Calculated properties

compound, symmetry, experiment, theory, result
Li5Nb6O18, P1, -, r2SCAN, energy separation between the spin-up and spin-down valence band maxima 0.01 eV; conduction band edge splitting ΔEc between spin channels 2.59 eV
wurtzite cadmium oxide, -, "CdO (Fm-3m): smallest direct gap 2.2 eV, optical gap 2.5 eV", HSE06, "calculated lowest direct bandgap 1.11 eV; calculated band gap with SOC 1.09 eV; calculated direct gap Eg,dir with spin-orbit coupling included 1.09 eV"